- gaseous RuCl, name: ruthenium monochloride: binary-encounter-Bethe (BEB) theory on Hartree-Fock orbitals with an ωB97M-V threshold (remark: not checked against measurements; its ionization threshold is unsure; Hartree-Fock's electronic state may differ from DFT's) electron-impact total ionization cross section (TICS) at 70 eV 9.69 Å², electron-impact total ionization cross section (TICS) at 100 eV 9.33 Å², electron-impact total ionization cross section (TICS) at 200 eV 7.38 Å², electron-impact total ionization cross section (TICS) at 500 eV 4.35 Å², electron-impact total ionization cross section (TICS) at 1000 eV 2.64 Å²
- elementary step Ta(NH2)(HI)I2(ad) → Ta(NH2)I2(ad) + HI(ad) on ε-TaN(10-11) terminated by N atoms: r2SCAN+rVV10//rev-vdW-DF2 (remark: the same calculation in rev-vdW-DF2 missed its lab check; the saddle is mainly another motion than the bond's breaking; further bonds break past the saddle) activation energy (Ea) relative to the adsorbed reactant state 0.08 eV